Computed values

Task: estimate the ωB97M-V//r2SCAN+rVV10 result for (1,3-cyclohexadiene)(p-cymene)ruthenium adsorbed on a full inhibitor layer of acetic acid (bound by AcOH + NH2* → C2H3O2* + NH3; 4.3 per nm²), less one molecule per cell, on amorphous Si3N4 with 4.3 NH2 and 4.3 NH per nm² (1.16 nm² cell) (remark: not checked against measurements; one patch of a glass that a learned potential made; the slab has a lower form).
Answer: molecular adsorption energy (negative if bound) -1.27 eV

Q: What does optB88-vdW//r2SCAN+rVV10 give for (2,4-dimethylpentadienyl)(ethylcyclopentadienyl)ruthenium adsorbed on a full inhibitor layer of butylphosphonic acid (bound by BuPO3H2 → PC4H10O3* + ½ H2; 5.7 per nm²), less one molecule per cell, on Ru (0001), bare (surface cell area 1.57 nm²) (remark: not checked against measurements; the reference layer relaxed to a lower form)?
A: The molecular adsorption energy (negative if bound) is -0.76 eV.

Q: What does r2SCAN+rVV10 give for tricarbonyl(trimethylenemethane)ruthenium adsorbed on a full inhibitor layer of pivalic acid (bound by tBuCOOH + OH* → C5H9O2* + H2O; 0.7 per nm²) on model SiOCH: methylated a-SiO2, 2.8 Si-CH3 nm⁻², 1.4 OH nm⁻² (surface cell area 1.45 nm²) (remark: not checked against measurements; one patch of a glass that a learned potential made; the slab may have a lower form)?
A: The molecular adsorption energy (negative if bound) is -0.55 eV.

Task: estimate the optB88-vdW//r2SCAN+rVV10 result for tetrakis(dimethylamido)hafnium adsorbed on a full inhibitor layer of chlorotrimethylsilane (bound by SiMe3Cl → SiC3H9* + Cl*; 2.0 per nm²) on W (110), bare (surface cell area 1.48 nm²) (remark: not checked against measurements; the inhibitors move aside, over an unknown barrier).
Answer: molecular adsorption energy (negative if bound) -1.14 eV

Task: estimate the optB88-vdW//r2SCAN+rVV10 result for tetrakis(dimethylamido)hafnium adsorbed on a full inhibitor layer of methoxytrimethylsilane (bound by SiMe3(OMe) + H* → SiC3H9* + CH4O; 2.5 per nm²) on amorphous HfO2 with 6.7 OH/nm² (surface cell area 1.19 nm²) (remark: not checked against measurements; one patch of a glass that a learned potential made).
Answer: molecular adsorption energy (negative if bound) -1.17 eV

Task: estimate the rev-vdW-DF2//r2SCAN+rVV10 result for MoCl5 adsorbed on a full inhibitor layer of butylamine (bound by BuNH2 → C4H10N* + ½ H2; 5.6 per nm²) on bare TiN(100) (1.78 nm² cell) (remark: not checked against measurements; the adsorbed precursor is ionized, so this holds only at about one per cell).
Answer: molecular adsorption energy (negative if bound) -1.22 eV